Computed values

[DFT-HSE06] missing O atom with F added, near the boundary of amorphous HfO2 on amorphous Al2O3, 5.5 Å into the amorphous HfO2 from interface 1 (remark: one site in one model; includes a wider rearrangement of the stack; not checked against measurements): binding energy (positive if bound) relative to a free F atom (charge +1 before and after) = 7.04 eV, binding energy (positive if bound) relative to a free F atom (Fermi level at the CBM of amorphous HfO2) = 5.64 eV
[DFT-HSE06] N on O's site with added F near the interface of amorphous Al2O3 on amorphous InGaZnO4, 0.2 Å into the amorphous InGaZnO4 from interface 1 (remark: one site in one model; includes a wider rearrangement of the stack; its depth differs with its charge; not checked against measurements): binding energy (positive if bound) relative to a free F atom (charge +4 before and after) = 4.35 eV, binding energy (positive if bound) relative to a free F atom (charge +3 before and after) = 4.71 eV, binding energy (positive if bound) relative to a free F atom (Fermi level at mid-gap of amorphous InGaZnO4) = 3.73 eV